Calculated properties

interstitial H in amorphous In-Ga-Zn-O with an In:Ga:Zn atomic ratio of 1:1:4, 156-atom sample no. 1, Fermi level at the conduction band minimum, against ½H2 / HISS (remark: a learned potential made the glass; the activation energy is too high, to judge by measurements; the highest saddle's energy is only estimated) / lowest formation energy plus long-range migration barrier (charge +1) 0.70 eV
HfO2 (space group P42/nmc), interstitial P / r2SCAN (remark: this charge state isn't settled) / distance from the P atom to its nearest neighbour, O (charge +5) 1.66 Å / distance from the P atom to its nearest neighbour, O (charge +3) 1.60 Å / distance from the P atom to its nearest neighbour, O (charge -1) 1.69 Å / distance from the P atom to its nearest neighbour, O (charge -2) 1.70 Å
amorphous oxide with a metal composition of In:Ga:Zn = 1:1:2, O atom (bonded to 2 In, 1 Ga and 1 Zn; 3.86 Å from the defect) at interstitial H (charge -1; as H on metal; nearest metals Zn at 1.7 Å, Zn at 1.7 Å, Zn at 2.7 Å, In at 2.9 Å and Zn at 3.0 Å) / LAK on r²SCAN geometries (remark: such values missed their lab check; a learned potential made the glass; usually not the lowest form at this charge) / quadrupole coupling C_Q of ¹⁷O -2.86 MHz
bare, unpassivated (0001) surface of the α polymorph of Al$_2$O$_3$, C atom (in C2H3O2; bonded to 2 O and C) of reacted acetic acid (split into C2H3O2 (on Al) and H (on O)), coverage 0.73 per nm² / r²SCAN+rVV10 (remark: other products may be lower) / shortest bond length C-O 1.24 Å / longest bond length C-O 1.30 Å / bond length C-C 1.50 Å / height above the adsorbate-free surface's top heavy atom 2.9 Å
Ti–Pd pair (neutral atoms, isolated), lowest electronic state found, head-on collision, by centre-of-mass energy / scalar-relativistic Hartree-Fock (remark: not checked against measurements) / distance of closest approach (at 1 eV) 1.992 Å / distance of closest approach (at 3 eV) 1.814 Å / distance of closest approach (at 10 eV) 1.537 Å / distance of closest approach (at 30 eV) 1.293 Å / distance of closest approach (at 100 eV) 1.032 Å / distance of closest approach (at 300 eV) 0.808 Å
removal of one fluorine atom from an isolated BF$_2$Br molecule to leave BFBr / B2GP-PLYP-D3(BJ)//ωB97X-D3(BJ) (remark: not checked against measurements) / bond dissociation energy at 0 K 7.11 eV
polar orthorhombic (Pca21) ZrO2 with Ga on 6.25% of the cation sites and compensating vacancies on 1.56% of the O sites, (001) film at -3% biaxial strain, one quasi-random Zr30Ga2O63 cell, single domain, axis 1 the long one and 3 along the polarization as counted from fluorite / r2SCAN (remark: not checked against measurements) / piezoelectric constant e31 0.14 C/m² / piezoelectric constant e32 -2.15 C/m² / piezoelectric constant e15 0.12 C/m² / piezoelectric constant e24 1.10 C/m²
bare Ru(0001) slab, Cl atom (bonded to 3 Ru of the surface) of the adsorbed product of the step TiCl4 → TiCl3* + Cl*, coverage 0.99 per nm² / r²SCAN ΔSCF on r²SCAN+rVV10 geometries (remark: not checked against measurements; the product may have lower forms) / core-level Cl 2p3/2 binding-energy shift (relative to Cl bonded to Ti in gaseous TiCl4, after adding the adsorbate-free surface's work function) -2.06 eV / initial-state part of the Cl 2p3/2 shift (relative to Cl bonded to Ti in gaseous TiCl4, after adding the adsorbate-free surface's work function) 0.74 eV / final-state (screening) part of the Cl 2p3/2 shift (relative to Cl bonded to Ti in gaseous TiCl4, after adding the adsorbate-free surface's work function) -2.80 eV
gas-phase dissociative electron attachment e⁻ + n-C5H12 → CH3CH2CHCH2CH3⁻ + H, parent molecule: pentane / PBE0-D3(BJ)//ωB97X-D3(BJ) (remark: not checked against measurements) / thermochemical threshold energy at 0 K 4.18 eV
bare W(110), reaction HfCp(NMe2)3 → Hf(C5H5)(NMe2)2* + NMe2* (HfCp(NMe2)3 = (cyclopentadienyl)tris(dimethylamido)hafnium) at a full inhibitor layer of acetic acid (bound by AcOH → C2H3O2* + ½ H2; 7.4 per nm²), less one molecule per cell,, 1.48 nm² cell, gas at 10 Pa / transition-state theory on rev-vdW-DF2//r²SCAN+rVV10 (remark: not checked against measurements; from a constrained structure, not a true saddle; the final products' energy is unknown; the inhibitors move aside, over an unknown barrier; with estimated vibrations) / log10 of the net rate per site in s⁻¹, ignoring competing reactions (150 °C) -65.2 / log10 of the net rate per site in s⁻¹, ignoring competing reactions (250 °C) -54.1 / log10 of the net rate per site in s⁻¹, ignoring competing reactions (350 °C) -46.5
the gas-phase dissociative electron attachment e⁻ + SiH3(iPr) → SiH2(iPr)⁻ + H / CCSD(T)//ωB97X-D3(BJ) (remark: not checked against measurements) / thermochemical threshold energy at 0 K 2.65 eV
amorphous InGaZnO$_4$ with a surface OH density of 6.9 nm⁻², band of the O-H stretch of OH bonded to Ga and In (2 modes per cell), 1.2 nm² cell / rev-vdW-DF2 (remark: such values missed their lab check in r2SCAN+rVV10; one small patch, and a learned potential made the glass) / harmonic wavenumber (intensity-weighted mean) 3655 cm-1
the gas-phase dissociative electron attachment e⁻ + SbH2F → SbH2 + F⁻ / CCSD(T)//ωB97X-D3(BJ) (remark: not checked against measurements) / thermochemical threshold energy at 0 K 1.02 eV
carbon (space group Fd$\bar{3}$m, No. 227), nitrogen substitutional (NC) / r2SCAN / unpaired electrons (charge +1) 0.0 / unpaired electrons (charge 0) 1 / unpaired electrons (charge -1) 0.0 / local moment on the N atom (charge 0, in its PAW sphere) 0.17 μB
SiO$_2$(101) (α-cristobalite) with 4.9 F nm⁻², ligand transfer F* + In(CH3)3 → CH3* + InF(CH3)2, which hands CH3 to a top Si atom (originally bonded to 3 O and 1 F), 1.63 nm² cell / transition-state theory on HSE06-D3(BJ)//r²SCAN+rVV10 (remark: r2SCAN+rVV10 missed its lab check on barriers) / log10 of the rate of crossing the barrier in s⁻¹ (from the gas at 1 Torr, per free site, 150 °C) -6.9 / log10 of the rate of crossing the barrier in s⁻¹ (from the gas at 1 Torr, per free site, 250 °C) -5.7 / log10 of the rate of crossing the barrier in s⁻¹ (from the gas at 1 Torr, per free site, 350 °C) -4.9 / log10 of the rate constant of crossing the barrier in s⁻¹ (from the adsorbed state, 150 °C) -0.1 / log10 of the rate constant of crossing the barrier in s⁻¹ (from the adsorbed state, 250 °C) 2.0 / log10 of the rate constant of crossing the barrier in s⁻¹ (from the adsorbed state, 350 °C) 3.4
the aqueous equilibrium [WF5(OH)] + HF ⇌ [WF6(H2O)] / PBE0-D3(BJ)/SMD//B3LYP-D4 with no outer waters (remark: not checked against measurements, and ωB97M-V/SMD's mean absolute error on binding constants is 8.1 log units) / log10 of the equilibrium constant at 25 °C -5.3
W(NtBu)2(NMe2)2 adsorbed on bare TiN(100), coverage 0.56 per nm², intact / r²SCAN+rVV10 / net Bader charge on the adsorbate -0.60 e / work function change on adsorption -0.26 eV
Sr-substituted polar orthorhombic Hf$_{0.25}$Zr$_{0.75}$O$_2$ with Sr on 3.12% of cation sites and 1.56% of the O sites vacant to compensate it, stress-free, one quasi-random Zr24Hf7SrO63 cell, single domain, axis 1 the long one and 3 along the polarization as counted from fluorite / LDA (remark: not checked against measurements) / elastic constant C11 388 GPa / elastic constant C22 373 GPa / elastic constant C33 364 GPa / elastic constant C23 126 GPa / elastic constant C13 128 GPa / elastic constant C12 159 GPa
amorphous oxide with a metal composition of In:Ga:Zn = 4:2:3, O vacancy (charge +1; the missing O was bonded to 2 In and 2 Zn; nearest metals In at 2.0 Å, Zn at 2.2 Å, Zn at 2.6 Å, In at 3.2 Å and In at 3.5 Å) / r2SCAN (remark: not checked against measurements; a learned potential made the glass; it may ionize in a larger cell; this form is never the stable one in HSE06) / standard deviation of the whole ESR pattern from In, Ga and H hyperfine splittings 379.9 mT / standard deviation of the whole ESR pattern from In, Ga and H hyperfine splittings (without the nucleus that adds most) 66.5 mT / participation ratio of the spin (as a share of a cell of about 170 atoms) 0.086
biaxially strained H-covered Si(001)-(2×1), ε = −3.0%, reaction H* + H* → H2(g) (recombinative desorption) with one atom from each of two neighbouring top atoms that aren't dimerised (SiH-H and SiH-H), 2.22 nm² cell / transition-state theory on rev-vdW-DF2//r²SCAN+rVV10 (remark: r2SCAN+rVV10 missed its lab check on barriers; a lower path may exist) / log10 of the rate constant of crossing the barrier in s⁻¹ (400 °C) -5.0 / log10 of the rate constant of crossing the barrier in s⁻¹ (600 °C) -0.8 / log10 of the rate constant of crossing the barrier in s⁻¹ (800 °C) 1.9 / log10 of the rate constant of crossing the barrier in s⁻¹ (1000 °C) 3.8
Σ51 [1$\bar{1}$0](117) symmetric tilt boundary in a bicrystal of fcc aluminum / r2SCAN (remark: not checked against measurements; the cut leaves faces that lie above the crystal's plain ones) / work of separation 1.73 J/m²
vacancy-compensated Lu-doped HfO$_2$ (monoclinic, P21/c) with 18.8% Lu on cation sites and 4.69% vacancies on O sites, stress-free, one quasi-random Hf26Lu6O61 cell / PBEsol (remark: not checked against measurements; the polar phase is strongly distorted; a more distorted form of the stress-free polar phase is lower) / energy relative to the polar Pca21 phase -27.3 meV per formula unit
wurtzite-structure GaN containing 16.7 at.% magnesium and 8.33 at.% niobium relative to total cations, stress-free, one quasi-random Ga36Mg8Nb4N48 cell / LDA (remark: not checked against measurements) / static permittivity perpendicular to c (at fixed strain) 10.74 / static permittivity along c (at fixed strain) 12.14
fourth transition state in the aqueous cleavage of the Si-N bond of SiCl(OH)2-NHSiH3 (a cluster model of nitride with leftover Cl) by water, 3 further explicit waters, in pure water, associative path; at this point: Si-N breaks / B3LYP-D4/C-PCM / Si-N distance (bond to the leaving group) 2.518 Å / magnitude of the imaginary frequency 138 cm-1